Calculated properties

Ti(NMe2)4 adsorbed on bare θ-TaN(0001), ending in Ta, coverage 1.12 per nm², intact
functional: rev-vdW-DF2
remark: the surface is metastable, as it has a lower form; at best metastable, as a reacted form is lower in r2SCAN+rVV10
shortest bond from adsorbate N to surface Ta: 2.27 Å

a-InGaO (In:Ga = 1:2), H atom (of a hydroxyl; nearest O at 0.985 and 1.82 Å; its O has Ga at 1.95 Å (which has 5 O), In at 2.21 Å (5 O)) at interstitial H (charge -1; as a hydroxyl; nearest metals Ga at 2.4 Å, Ga at 2.6 Å, In at 2.6 Å, Ga at 2.7 Å and In at 3.0 Å)
functional: HSE06 on r2SCAN geometries
remark: such values missed their lab check, which had only other elements; a learned potential made the glass; metals trap two of the electrons, and in HSE06 such forms are almost never as stable as charge +1
quadrupole coupling C_Q of ²H: 0.232 MHz
field-gradient asymmetry η: 0.05

amorphous Y2Si2O7, one triplet O2 molecule, at one cell's bottleneck, in a ring of 2 Y, 3 Si and 5 O atoms, centred 1.61 Å from the nearest atom of the undisturbed glass, closest contact O to O 2.32 Å
functional: rev-vdW-DF2 on r2SCAN+rVV10 geometries
remark: not checked against measurements; a learned potential made the glass; bonds of the glass change; the search can miss sites where the gas takes an electron or reacts; a lower path may be missing
barrier to permeation (highest point of the easiest path through the glass, relative to the free gas): 3.08 eV
barrier to diffusion (highest point of the easiest path through the glass, relative to the lowest site): 2.92 eV

V_O–H complex near the a-Al2O3/a-InGaZn4O7 interface, 0.4 Å from interface 2 on the amorphous Al2O3 side
functional: hybrid DFT (HSE06)
remark: one site in one model; the defect moves or rebonds away from this site; a lower state of another sort isn't counted; an unsure charge correction; a lower structure may be missing; the passivant doesn't stay bonded at the defect; includes a wider rearrangement of the stack; not checked against measurements
passivation reaction energy (negative if exothermic) exchanging atoms with H2 molecules (Fermi level at mid-gap of amorphous InGaZn4O7): -1.33 eV

InP (P63mc), wurtzite structure, in shear on (10-10) along [-12-10], other stresses relaxed
functional: DFT (r2SCAN)
distance between the In-P neighbours that the load stretches most (at 17.5% shear strain): 2.611 Å
distance between the In-P neighbours that the load stretches most (at 21% shear strain): 2.625 Å
distance between the In-P neighbours that the load stretches most (at 24.5% shear strain): 2.639 Å
distance between the In-P neighbours that the load stretches most (at 28% shear strain): 2.653 Å
distance between the In-P neighbours that the load stretches most (at 31.5% shear strain): 2.666 Å
distance between the In-P neighbours that the load stretches most (at 35% shear strain): 2.673 Å

amorphous In-Ga-Zn oxide (In:Ga:Zn = 3:2:1), Zn atom (bonded to 5 O; 3.02 Å from the defect) at an O vacancy holding one H (charge -1; as H on metal; the missing O was bonded to 1 In, 1 Ga and 2 Zn; nearest metals Ga at 1.8 Å, Zn at 1.8 Å, In at 2.4 Å, Zn at 2.4 Å and Ga at 2.6 Å)
functional: DFT (r2SCAN)
remark: not checked against measurements; a learned potential made the glass; it may ionize in a larger cell; metals trap two of the electrons, and in HSE06 such forms are almost never as stable as charge +1; without the cell's charged background, about 0.2 eV higher per unit of positive charge; with the core hole its sign may differ
initial-state Zn 1s binding-energy shift (relative to its element's mean in the defect-free film): -0.11 eV
initial-state Zn 1s binding-energy shift (relative to the same atom without the defect): -0.06 eV

single La impurity atom in a borosilicate glass of composition four B to 15 Si, q = +3, midgap Fermi level, mean over the most stable site in each supercell
functional: DD-PBE0 on r2SCAN geometries
remark: not checked against measurements; the glass is a bond-switching model
solution energy (against a free La atom): -5.09 eV

near-interfacial regular Hf-O bond in model 2 of the amorphous HfO2/SiO2 stack, both layers being amorphous, 0.9 Å into the amorphous HfO2 from interface 1, total charge 0, reaction: among the atoms of Hf-O + H2, a step that breaks Hf-O and H-H and forms Hf-O, Hf-H, Hf-O and O-H
functional: RPBE
remark: one path at one site in one model; a more direct path may be much lower; may include a change elsewhere in the stack; not checked against measurements
energy of the transition state relative to the neutral site alone and H2 in the gas: 2.41 eV

amorphous multicomponent oxide with In, Ga and Zn cations in a mole ratio of 10:1:1, O atom (bonded to 4 In; 3.19 Å from the defect) at an O vacancy (charge 0; the missing O was bonded to 4 In; nearest metals In at 1.4 Å, In at 2.1 Å, In at 2.2 Å, In at 2.5 Å and In at 3.8 Å)
functional: DFT (r2SCAN)
remark: such values missed their lab check; a learned potential made the glass; it may ionize in a larger cell
quadrupole coupling C_Q of ¹⁷O: 1.69 MHz
field-gradient asymmetry η: 0.61

nitrided SiO2 on 4H-SiC(11-20), Si atom (bonded to 1 O at 1.61 Å, 2 N at 1.72 to 1.87 Å and 1 C at 1.86 Å; 2.0 Å from the defect's centre; 0.7 Å into the 4H-SiC from the interface) at interstitial H (charge +1; 1.9 Å into the 4H-SiC from the interface) in a stack
functional: r2SCAN ΔSCF on HSE06 geometries
remark: atoms' shifts narrowly missed their lab check; one small model of the interface; the frozen core made Si's shifts 12% too large in test molecules
core-level Si 2p binding-energy shift (relative to the mean line inside the 4H-SiC without the defect): 2.38 eV

Ge4SeS3 (P-1), Na on Ge's site, an ordered alloy, on the 2i site with 3 S neighbours at a mean 2.44 Å, with the pure elements as reservoirs
functional: r2SCAN+rVV10 with HSE06 band edges
remark: not checked against measurements
formation energy with Fermi level in mid gap: -1.95 eV
most stable charge with Fermi level in mid gap: -1 e

H2PO4⁻ etching step on Si(OH)2-O in the Si(OH)2O(SiH2O)4 ring model of SiO2, cleaving its Si-O bond in water, 3 additional explicit water molecules, 1 M etchant, associative mechanism
functional: r2SCAN-D4/SMD//B3LYP-D4
remark: this method missed its lab check
Gibbs energy of the reactant complex relative to the separated reactants (25 °C): 1.5 kJ/mol
Gibbs energy of the first transition state relative to the separated reactants (Si-O forms, 25 °C): 28.5 kJ/mol
Gibbs energy of the intermediate relative to the separated reactants (adduct, 25 °C): 24.5 kJ/mol
Gibbs energy of the second transition state relative to the separated reactants (Si-O breaks and H transfer, 25 °C): 42.9 kJ/mol
Gibbs energy of the product complex relative to the separated reactants (25 °C): -5.2 kJ/mol

C_O with added F near the a-SiO2/a-InGaZnO4 interface, 5.4 Å from interface 1 on the amorphous InGaZnO4 side
functional: TASK
remark: one site in one model; one charge is only metastable; the glass itself may hold the carrier; includes a wider rearrangement of the stack; an unsure charge correction; the same calculation in HSE06 missed its lab check
transition level above valence band of amorphous InGaZnO4 (+4/+3): -0.15 eV

wurtzite aluminum nitride, Hf on the Al site adjacent to Hf on the Al site, charge +1, spin 1/2, about Cs symmetry, nucleus: Al with 4 N at 1.87 to 1.91 Å, 3.08 Å from the atom with the most spin
functional: r2SCAN on HSE06 geometries
remark: the isotropic part lacks core polarization
isotropic ²⁷Al hyperfine coupling a: -6.59 MHz
axial ²⁷Al hyperfine coupling b (A∥ = a + 2b): 3.97 MHz

CH3CHOH adsorbed on Rh(111) precovered with 1.9 (Cp) per nm², 1.57 nm² cell
functional: optB88-vdW//rev-vdW-DF2
remark: the same calculation in rev-vdW-DF2 missed its lab check on clean surfaces; the clean surface's cell may differ in width
change in adsorption energy from the clean surface (positive if weaker): 0.09 eV

As in place of one Zr atom 1.1 Å below the Si-terminated ZrSi2(021) surface, axes c < a < b, As relaxes off the site
functional: BEEF-vdW on rescaled rev-vdW-DF2 geometries
remark: the same calculation in rev-vdW-DF2 missed its lab check on pure metals; metastable, as a structure with a displaced host atom lies lower; reference state: metastable, as a structure with a displaced host atom lies lower
segregation energy (from the like site 4.6 Å deep, negative if this site is favored): -0.95 eV